{"formula": "adsorbed CO2 on Si-terminated Mo5Si3(110)", "xc": "optB88-vdW//rev-vdW-DF2", "remark": "the same calculation in rev-vdW-DF2 missed its lab check on binding energies", "free energy of adsorption with harmonic vibrational contributions at 200 °C and 10 Pa [eV]": 0.50, "free energy of adsorption with harmonic vibrational contributions at 300 °C and 10 Pa [eV]": 0.74, "free energy of adsorption with harmonic vibrational contributions at 400 °C and 10 Pa [eV]": 0.98}
{"formula": "SiBr2Cl2/C54-TiSi2(131) (Si/Ti-terminated, axis convention a < b < c)", "xc": "r2SCAN+rVV10//rev-vdW-DF2", "remark": "the same calculation in rev-vdW-DF2 missed its lab check on binding energies; some starts fell apart, so it may be short-lived", "free energy of adsorption with harmonic vibrational contributions at 200 °C and 10 Pa [eV]": 0.42, "free energy of adsorption with harmonic vibrational contributions at 300 °C and 10 Pa [eV]": 0.68, "free energy of adsorption with harmonic vibrational contributions at 400 °C and 10 Pa [eV]": 0.93}
{"formula": "cyclo-C(CHCH2)CHCHCHCHCH adsorption structure on Ru(10-11)", "xc": "RPBE//rev-vdW-DF2", "remark": "the same calculation in rev-vdW-DF2 missed its lab check on binding energies", "free energy of adsorption with harmonic vibrational contributions at 200 °C and 10 Pa [eV]": -0.25, "free energy of adsorption with harmonic vibrational contributions at 300 °C and 10 Pa [eV]": 0.07, "free energy of adsorption with harmonic vibrational contributions at 400 °C and 10 Pa [eV]": 0.38}
{"formula": "adsorbed BH2I on Mo(321)", "xc": "rev-vdW-DF2", "remark": "this method missed its lab check on binding energies", "free energy of adsorption with harmonic vibrational contributions at 200 °C and 10 Pa [eV]": -2.09, "free energy of adsorption with harmonic vibrational contributions at 300 °C and 10 Pa [eV]": -1.83, "free energy of adsorption with harmonic vibrational contributions at 400 °C and 10 Pa [eV]": -1.57}
{"formula": "SiF3N(CH3)2 on Si-terminated tetragonal MoSi2(112)", "xc": "optB88-vdW//rev-vdW-DF2", "remark": "the same calculation in rev-vdW-DF2 missed its lab check on binding energies", "free energy of adsorption with harmonic vibrational contributions at 200 °C and 10 Pa [eV]": 0.51, "free energy of adsorption with harmonic vibrational contributions at 300 °C and 10 Pa [eV]": 0.79, "free energy of adsorption with harmonic vibrational contributions at 400 °C and 10 Pa [eV]": 1.07}
{"formula": "ZrI3 adsorbed on Si-terminated ZrSi2(021) (axes c < a < b)", "xc": "rev-vdW-DF2", "remark": "this method missed its lab check on binding energies", "free energy of adsorption with harmonic vibrational contributions at 200 °C and 10 Pa [eV]": -2.61, "free energy of adsorption with harmonic vibrational contributions at 300 °C and 10 Pa [eV]": -2.32, "free energy of adsorption with harmonic vibrational contributions at 400 °C and 10 Pa [eV]": -2.03}
{"formula": "CH2CCH2* on the Si-terminated RhSi(011) surface (MnP structure type, axes b < a < c)", "xc": "optB88-vdW//rev-vdW-DF2", "remark": "the same calculation in rev-vdW-DF2 missed its lab check on binding energies", "free energy of adsorption with harmonic vibrational contributions at 200 °C and 10 Pa [eV]": -0.39, "free energy of adsorption with harmonic vibrational contributions at 300 °C and 10 Pa [eV]": -0.11, "free energy of adsorption with harmonic vibrational contributions at 400 °C and 10 Pa [eV]": 0.16}
{"formula": "SiH3OCH(CH2N(CH3)2)(CH3) adsorbed on Si-terminated NiSi2(111)", "xc": "optB88-vdW//rev-vdW-DF2", "remark": "the same calculation in rev-vdW-DF2 missed its lab check on binding energies; some starts fell apart, so it may be short-lived", "free energy of adsorption with harmonic vibrational contributions at 200 °C and 10 Pa [eV]": 0.40, "free energy of adsorption with harmonic vibrational contributions at 300 °C and 10 Pa [eV]": 0.68, "free energy of adsorption with harmonic vibrational contributions at 400 °C and 10 Pa [eV]": 0.96}
{"formula": "C2H2(ads) on the mixed Ni–Si termination of NiSi(010) (unit cell edges b < a < c)", "xc": "optB88-vdW//rev-vdW-DF2", "remark": "the same calculation in rev-vdW-DF2 missed its lab check on binding energies", "free energy of adsorption with harmonic vibrational contributions at 200 °C and 10 Pa [eV]": -1.40, "free energy of adsorption with harmonic vibrational contributions at 300 °C and 10 Pa [eV]": -1.14, "free energy of adsorption with harmonic vibrational contributions at 400 °C and 10 Pa [eV]": -0.88}
{"formula": "AlH2I on Al-terminated gamma-TiAl(110)", "xc": "optB88-vdW//rev-vdW-DF2", "remark": "the same calculation in rev-vdW-DF2 missed its lab check on binding energies; a bond is so stretched that an adsorbate may be little more than its pieces", "free energy of adsorption with harmonic vibrational contributions at 200 °C and 10 Pa [eV]": -0.84, "free energy of adsorption with harmonic vibrational contributions at 300 °C and 10 Pa [eV]": -0.57, "free energy of adsorption with harmonic vibrational contributions at 400 °C and 10 Pa [eV]": -0.30}
{"formula": "Mo/N-terminated β-Mo2N(001) with adsorbed C2H2", "xc": "rev-vdW-DF2", "remark": "this method missed its lab check on binding energies", "free energy of adsorption with harmonic vibrational contributions at 200 °C and 10 Pa [eV]": -1.59, "free energy of adsorption with harmonic vibrational contributions at 300 °C and 10 Pa [eV]": -1.34, "free energy of adsorption with harmonic vibrational contributions at 400 °C and 10 Pa [eV]": -1.09}
{"formula": "CH3C(CH3)NCCH on the Co/Si-terminated (100) surface of CoSi", "xc": "optB88-vdW//rev-vdW-DF2", "remark": "the same calculation in rev-vdW-DF2 missed its lab check on binding energies", "free energy of adsorption with harmonic vibrational contributions at 200 °C and 10 Pa [eV]": -1.02, "free energy of adsorption with harmonic vibrational contributions at 300 °C and 10 Pa [eV]": -0.71, "free energy of adsorption with harmonic vibrational contributions at 400 °C and 10 Pa [eV]": -0.40}